Calculated properties

[r²SCAN+D3(BJ)+SOC] Al6Ge5 (space group R-3c), molybdenum substituting for aluminum, 1-in-24 replacement (remark: doubtful: it includes the strain energy of another functional's geometry): substitutional energy = 2.28 eV
[HSE06] Al2ZnLaSi (space group I4mm), strontium substituting for lanthanum, 1-in-9 replacement: substitutional energy = 0.90 eV
[MACE-MPA-0 (machine-learned potential)] ReWNb2Se8 (space group Pmm2), bismuth substituting for rhenium, 1-in-4 replacement (remark: doubtful: it includes the strain energy of another functional's geometry): substitutional energy = 1.08 eV
[rMS-RPBEl] In5CoHf (space group P4/mmm), cadmium substituting for indium (12-fold site), 1-in-20 replacement (remark: doubtful: it includes the strain energy of another functional's geometry): substitutional energy = -0.23 eV